DFT results

t-phase HfO2 (P42/nmc) anion-doped with Se on 3.12% of the anion sublattice, relaxed lattice, Hf32O62Se2 simulation cell | HSE06 on r2SCAN+rVV10 geometries (remark: not checked against measurements; the tetragonal cell is distorted, and is tetragonal only on average) | E_HOMO − E_HOMO(polar Pca2_1 phase), anion-aligned: -0.47 eV | lowest unoccupied level relative to that of the polar Pca21 phase, aligned at the anions: 0.01 eV